First-principles data

r2SCAN+rVV10 gives the reaction O-H* + (O)2Hf(NMe2)2* → (O)3Hf(NMe2)* + HNMe2 (later ligand exchange; following O-H* + Hf(NMe2)4 → O-Hf(NMe2)3* + HNMe2 and then O-H* + O-Hf(NMe2)3* → (O)2Hf(NMe2)2* + HNMe2; the grafted Hf is bonded to four O of the surface) on hydroxylated monoclinic HfO2(-111) with 2.3 terminal and 2.3 bridging OH/nm² (surface cell area 1.31 nm²) (remark: may be largely strain) a r(Hf-O), bond formed, in the product geometry of 1.99 Å.
r2SCAN+rVV10 gives the reaction O-Hf(C5H5)(NMe2)2* + H2O → O-Hf(NMe2)2(OH)* + CpH (co-reactant's ligand exchange; following O-H* + HfCp(NMe2)3 → O-Hf(C5H5)(NMe2)2* + HNMe2; the grafted Hf is bonded to one O of the surface) on SiO2(101) surface (α-cristobalite) bearing 4.9 OH/nm² as single silanols (surface cell area 1.63 nm²) a r(Hf-O), bond formed, in the product geometry of 1.96 Å.
r2SCAN+rVV10 predicts that the reaction O-H* + HfCl4 → O-HfCl3* + HCl (first ligand exchange) on hydroxylated monoclinic ZrO2(-111), with 2.3 terminal OH, 2.3 bridging OH and 2.3 H2O per nm² (1.33 nm² surface cell) has a length of the new hafnium–oxygen bond in the reaction product of 2.06 Å.
r2SCAN+rVV10 predicts that the reaction O-H* + HfCp2Me2 → O-Hf(C5H5)Me2* + CpH (HfCp2Me2 = bis(cyclopentadienyl)dimethylhafnium) on amorphous Al2O3 with 7.2 OH per nm² (1.11 nm² cell) (remark: one patch of a glass that a learned potential made; the slab has a lower form) has a d_Hf-O (new bond, product state) of 1.90 Å.
r2SCAN+rVV10 predicts that the reaction O-H* + Hf(NO3)4 → O-Hf(NO3)3* + HNO3 on Cu2O(100) with 5.6 bridging OH per nm² (a model of copper's native oxide) (1.43 nm² cell) has a d_Hf-O (new bond, product state) of 1.88 Å.
r2SCAN+rVV10 predicts that the reaction O-H* + HfI4 → O-HfI3* + HI on a-TiO2 slab with 4.1 surface OH per nm² (1.46 nm² surface unit cell) (remark: one patch of a glass that a learned potential made) has a d_Hf-O (new bond, product state) of 2.11 Å.
r2SCAN+rVV10 gives the reaction O-H* + Hf(MeCp)2Me(OMe) → O-Hf(MeCp)2Me* + MeOH (Hf(MeCp)2Me(OMe) = methoxo(methyl)bis(methylcyclopentadienyl)hafnium) on amorphous WO3 with 4.1 OH per nm² (a model of tungsten's native oxide) (1.46 nm² cell) (remark: one patch of a glass that a learned potential made) a d_Hf-O (new bond, product state) of 2.06 Å.
r2SCAN+rVV10 predicts that the reaction O-H* + Hf(NEtMe)4 → O-Hf(NEtMe)3* + HNEtMe (Hf(NEtMe)4 = tetrakis(ethylmethylamido)hafnium) on wurtzite CoO(0001) with 5.7 bridging OH per nm² (a model of cobalt's native oxide) (1.40 nm² cell) has a d_Hf-O (new bond, product state) of 1.93 Å.